Calculated properties

C$_{2}$H$_{6}$* ⟶ C$_{2}$H$_{5}$* + H* at the Si-terminated (011) facet of PtSi (lattice constants b < a < c) by RPBE//rev-vdW-DF2 → saddle-point energy with respect to the gaseous reactant 1.53 eV
reaction Cu(P(CH3)3)(acac)* → Cu(P(CH3)3)* + acac* on Al-terminated θ-CuAl2(001), acac: acetylacetonate by r²SCAN+rVV10//rev-vdW-DF2 (remark: the same calculation in rev-vdW-DF2 missed its lab check; the barrier may be too low, as DFT didn't follow the whole path) → saddle-point energy with respect to the gaseous reactant -3.79 eV
N$_{2}$H$_{4}$* → NH$_{2}$NH* + H* on Ir(111) precovered with 3.9 NH/nm², 1.03 nm² cell by rev-vdW-DF2 (remark: this method missed its lab check on clean surfaces' barriers; the layer has a lower arrangement that the search missed; the search may have missed a lower arrangement of the layer; any barrier to entering the layer is left out) → saddle-point energy with respect to the gaseous reactant -0.53 eV
the reaction NH3* → NH2* + H* on Mo(110) precovered with 4.5 N(CH3)2 per nm², 1.12 nm² cell by r²SCAN+rVV10//rev-vdW-DF2 (remark: the same calculation in rev-vdW-DF2 missed its lab check on clean surfaces' barriers; the barrier may be too high, as the path starts above the reactants' lowest state; the layer rearranges into a higher form than its reference, and a lower one may exist; any barrier to entering the layer is left out) → saddle-point energy with respect to the gaseous reactant 0.12 eV
SiCl$_{3}$CH$_{3}$(ads) → SiCl$_{2}$CH$_{3}$(ads) + Cl(ads) on Si-terminated tetragonal MoSi$_{2}$(112) by RPBE//rev-vdW-DF2 → saddle-point energy with respect to the gaseous reactant 1.21 eV
reaction N2H4* → 2 NH2* on Ru(0001) precovered with 0.6 cymene per nm², 1.59 nm² cell, cymene: p-cymene by optB88-vdW//rev-vdW-DF2 (remark: the same calculation in rev-vdW-DF2 missed its lab check on clean surfaces' barriers; any barrier to entering the layer is left out) → saddle-point energy with respect to the gaseous reactant -1.18 eV
reaction Rh(C2H4)2(Cp)* → Rh(C2H4)2* + (Cp)* on Rh(111) precovered with 12.7 H per nm², 1.57 nm² cell by r²SCAN+rVV10//rev-vdW-DF2 (remark: the same calculation in rev-vdW-DF2 missed its lab check on clean surfaces' barriers; any barrier to entering the layer is left out; DFT didn't follow the whole path; the saddle is mainly another motion than the bond's breaking; the slab's lower magnetic state isn't used) → saddle-point energy with respect to the gaseous reactant -0.96 eV
dissociation of SiI$_{3}$OC(CH$_{3}$)(CHC(CH$_{3}$)(O))* into SiI$_{2}$OC(CH$_{3}$)(CHC(CH$_{3}$)(O))* and I* on Si-terminated RhSi(011) (MnP structure, b < a < c setting) by rev-vdW-DF2 (remark: this method missed its lab check) → saddle-point energy with respect to the gaseous reactant -2.18 eV
dissociation of SiBrCl$_{3}$* into SiBrCl$_{2}$* and Cl* on the Si-terminated TiSi(210) surface (lattice parameters b < c < a) by RPBE//rev-vdW-DF2 → saddle-point energy with respect to the gaseous reactant 0.73 eV
reaction Si2Cl6* → 2 SiCl3* on Ni/Si-terminated NiSi(111) precovered with 2.6 Si per nm², 1.16 nm² cell by RPBE//rev-vdW-DF2 (remark: only an estimate, as no saddle converged) → saddle-point energy with respect to the gaseous reactant 1.95 eV
hydrogen abstraction by the Si-terminated NiSi$_{2}$(111) surface (SiH$_{3}$N(C(CH$_{3}$)(NCH(CH$_{3}$)$_{2}$))(CH(CH$_{3}$)$_{2}$)* → SiH$_{2}$N(C(CH$_{3}$)(NCH(CH$_{3}$)$_{2}$))(CH(CH$_{3}$)$_{2}$)* + H*) by RPBE//rev-vdW-DF2 → saddle-point energy with respect to the gaseous reactant 2.19 eV
the reaction Al(C2H5)3* → Al(C2H5)2* + C2H5* on Al/Sc-terminated Al3Sc(111) precovered with 16.4 Al per nm², 1.16 nm² cell by r²SCAN+rVV10//rev-vdW-DF2 (remark: the same calculation in rev-vdW-DF2 missed its lab check on clean surfaces' barriers) → saddle-point energy with respect to the gaseous reactant -1.31 eV, transition-state destabilisation relative to the clean surface, both energies referenced to the gas (positive = less stable) 0.03 eV
reaction AlCl* → Al* + Cl* on Al/Ni-terminated NiAl(110) precovered with 10.7 O per nm², 0.94 nm² cell by optB88-vdW//rev-vdW-DF2 (remark: the same calculation in rev-vdW-DF2 missed its lab check on clean surfaces' barriers; the surface itself rearranges; any barrier to entering the layer is left out; only an estimate, as no saddle converged; the top lies below the separated reactants or products) → saddle-point energy with respect to the gaseous reactant -2.73 eV
SiH$_{3}$Cl* → SiH$_{3}$* + Cl* on C49 TiSi$_{2}$(021) (Si-terminated, a < c < b setting) by RPBE//rev-vdW-DF2 (remark: further bonds break past the saddle) → saddle-point energy with respect to the gaseous reactant 0.40 eV
reaction HCl* → Cl* + H* on Si-terminated CoSi2(111) precovered with 8.1 Cl per nm², 1.12 nm² cell by optB88-vdW//rev-vdW-DF2 (remark: the same calculation in rev-vdW-DF2 missed its lab check on clean surfaces' barriers; the barrier may be too high, as the path starts above the reactants' lowest state; the surface itself rearranges) → saddle-point energy with respect to the gaseous reactant 1.70 eV, transition-state destabilisation relative to the clean surface, both energies referenced to the gas (positive = less stable) 1.69 eV
elementary step SiH$_{3}$CH$_{3}$* + * → CH$_{3}$* + SiH$_{3}$* on tetragonal WSi$_{2}$(112) with Si termination by RPBE//rev-vdW-DF2 → saddle-point energy with respect to the gaseous reactant 1.60 eV
dissociation of H from adsorbed SiH$_{3}$OC(CH$_{3}$)(CHC(CH$_{3}$)(O)), leaving SiH$_{2}$OC(CH$_{3}$)(CHC(CH$_{3}$)(O))* with H* also adsorbed, at Pt(111) by rev-vdW-DF2 (remark: this method missed its lab check; it probably has a faster way to split; the saddle is mainly another motion than the bond's breaking) → saddle-point energy with respect to the gaseous reactant -1.20 eV
reaction SiO* → O* + Si* on Ru/Si-terminated CsCl-type RuSi(110) by r²SCAN+rVV10//rev-vdW-DF2 (remark: the same calculation in rev-vdW-DF2 missed its lab check) → saddle-point energy with respect to the gaseous reactant -1.41 eV
the reaction AlH(CH3)2* → Al(CH3)2* + H* on Al/Rh-terminated RhAl(110) by rev-vdW-DF2 (remark: this method missed its lab check) → saddle-point energy with respect to the gaseous reactant -2.38 eV
reaction Al(CH3CH(CH2)CH3)2(CH3O)* → Al(CH3CH(CH2)CH3)(CH3O)* + CH3CH(CH2)CH3* on Al-terminated Al3Ta(110) by optB88-vdW//rev-vdW-DF2 (remark: the same calculation in rev-vdW-DF2 missed its lab check; the path may not begin at the reactant's pose; the top lies below the separated reactants or products) → saddle-point energy with respect to the gaseous reactant -2.26 eV
reaction Al(CH3CH(CH2)CH3)2(CH2CHCH2)* → Al(CH3CH(CH2)CH3)(CH2CHCH2)* + CH3CH(CH2)CH3* on Al/Co-terminated CoAl(110) by optB88-vdW//rev-vdW-DF2 (remark: the same calculation in rev-vdW-DF2 missed its lab check) → saddle-point energy with respect to the gaseous reactant -2.62 eV
SiCl$_{4}$* → SiCl$_{3}$* + Cl* on Co(0001) by RPBE//rev-vdW-DF2 (remark: DFT didn't follow the whole path) → saddle-point energy with respect to the gaseous reactant 1.40 eV
bond-breaking step that turns adsorbed SiCl$_{3}$N(CH$_{3}$)$_{2}$ into adsorbed SiCl$_{2}$N(CH$_{3}$)$_{2}$ plus chlorine adatom on Co/Si-terminated CoSi(100) by rev-vdW-DF2 (remark: this method missed its lab check; DFT didn't follow the whole path) → saddle-point energy with respect to the gaseous reactant -0.78 eV